Computed values

MACE-MPA-0 (machine-learned potential) run on SrIrO4 (C2/c) finished: lowest zone-center optical phonon frequency (negative if imaginary) = 42.75 1/cm
PET-MAD-S 1.6 (machine-learned potential) run on Cd4HgS4Se (Imm2, orthorhombic) finished: lowest zone-center optical phonon frequency (negative if imaginary) = 20.76 1/cm
DFT-PBEsol run on FeMn2Sn (F-43m, cubic) (remark: doubtful) finished: lowest zone-center optical phonon frequency (negative if imaginary) = 200.2 1/cm
DFT-PBEsol run on AsSc5Te5 (C2/m, monoclinic) finished: lowest zone-center optical phonon frequency (negative if imaginary) = 57.39 1/cm
PET-MAD-S 1.6 (machine-learned potential) run on Pb5S4Se (I4/m, tetragonal) finished: lowest zone-center optical phonon frequency (negative if imaginary) = 32.58 1/cm
DFT-PBEsol run on AgAu3Sn2 (Cmcm, orthorhombic) finished: lowest zone-center optical phonon frequency (negative if imaginary) = 34.25 1/cm
PET-OMAD-S (machine-learned potential) run on Ga2Ru3V3 (R3m, rhombohedral) finished: lowest zone-center optical phonon frequency (negative if imaginary) = 114.3 1/cm
MACE-MPA-0+D3(BJ) (machine-learned potential) run on Al3GaInP5 (Imm2, orthorhombic) finished: lowest zone-center optical phonon frequency (negative if imaginary) = 64.32 1/cm
PET-OMat-S (machine-learned potential) run on CoO4V (C2/m, monoclinic) finished: lowest zone-center optical phonon frequency (negative if imaginary) = 142.3 1/cm
SevenNet-0 (machine-learned potential) run on CsPbTlBr6 (P312) finished: lowest zone-center optical phonon frequency (negative if imaginary) = 33.29 1/cm
DFT-PBEsol run on PdRb2SSe (Imm2, orthorhombic) finished: lowest zone-center optical phonon frequency (negative if imaginary) = 55.55 1/cm
SevenNet-0 (machine-learned potential) run on Co4Cu (R-3m, rhombohedral) finished: lowest zone-center optical phonon frequency (negative if imaginary) = 47.63 1/cm
DFT-PBEsol run on Co5CuNi (R3m, rhombohedral) finished: lowest zone-center optical phonon frequency (negative if imaginary) = 67.18 1/cm
SevenNet-0 (machine-learned potential) run on Al5P4Sb (I-4, tetragonal) finished: lowest zone-center optical phonon frequency (negative if imaginary) = 113.8 1/cm
PET-MAD-S 1.6 (machine-learned potential) run on Hf2IrSi2 (P4/mbm, tetragonal) finished: lowest zone-center optical phonon frequency (negative if imaginary) = 66.03 1/cm
EAM (force field) run on Al4CoNi4Ti (Cm, monoclinic) finished: lowest zone-center optical phonon frequency (negative if imaginary) = 70.56 1/cm
PET-OMAD-S+D3(BJ) (machine-learned potential) run on Sr3AsSb (Pmmn) finished: lowest zone-center optical phonon frequency (negative if imaginary) = 20.26 1/cm
DFT-PBEsol run on Pt5Zn4Zr (P4/mmm, tetragonal) finished: lowest zone-center optical phonon frequency (negative if imaginary) = 45.77 1/cm
DFT-PBEsol run on Cu2Mg3Rh (P-3m1, trigonal) finished: lowest zone-center optical phonon frequency (negative if imaginary) = 91.58 1/cm
DFT-PBEsol run on AlC2CrTi4 (P-6m2, hexagonal) finished: lowest zone-center optical phonon frequency (negative if imaginary) = 81.61 1/cm
EAM (force field) run on Ag2Au4Pd5 (P-1, triclinic) finished: lowest zone-center optical phonon frequency (negative if imaginary) = 55.74 1/cm
DFT-PBEsol run on HfPd4Pt3 (Immm, orthorhombic) finished: lowest zone-center optical phonon frequency (negative if imaginary) = 94.01 1/cm
MACE-MPA-0 (machine-learned potential) run on Ni7GaP2 (I4/mmm) finished: lowest zone-center optical phonon frequency (negative if imaginary) = 108.8 1/cm
EAM (force field) run on MoW8 (I4/mmm, tetragonal) finished: lowest zone-center optical phonon frequency (negative if imaginary) = 115.3 1/cm